orthorhombic Pbcn Hf0.75Zr0.25O2, 0 GPa, Hf24Zr8O64 quasirandom supercell, single configuration by HSE06 on r2SCAN+rVV10 geometries (remark: not checked against measurements) -> highest occupied state relative to that of the ferroelectric Pca2_1 phase (anion alignment) -0.42 eV, ΔE_C relative to the polar Pca21 phase (aligned at the anions) 0.12 eV
monoclinic (P21/c) ZrO2 with Y on 3.12% of the cation sites and Ta on 3.12% of the cation sites, stress-free, one quasi-random Zr30YTaO64 cell by HSE06 on r2SCAN+rVV10 geometries (remark: not checked against measurements) -> highest occupied state relative to that of the ferroelectric Pca2_1 phase (anion alignment) -0.01 eV, ΔE_C relative to the polar Pca21 phase (aligned at the anions) -0.13 eV
P42/nmc tetragonal ZrO2, Lu on 6.25% of cation sites, compensating O vacancies on 1.56% of O sites, 0 GPa, Zr30Lu2O63 quasirandom supercell, single configuration by HSE06 on r2SCAN+rVV10 geometries (remark: not checked against measurements) -> highest occupied state relative to that of the ferroelectric Pca2_1 phase (anion alignment) -0.09 eV, ΔE_C relative to the polar Pca21 phase (aligned at the anions) 0.65 eV
tetragonal (P42/nmc) phase of HfO2 with cation-site Al on 6.25% of cation sites and anion-site F on 3.12% of anion sites, 0 GPa, Hf30Al2O62F2 quasirandom supercell, single configuration by HSE06 on r2SCAN+rVV10 geometries (remark: not checked against measurements) -> highest occupied state relative to that of the ferroelectric Pca2_1 phase (anion alignment) -0.06 eV, ΔE_C relative to the polar Pca21 phase (aligned at the anions) -0.03 eV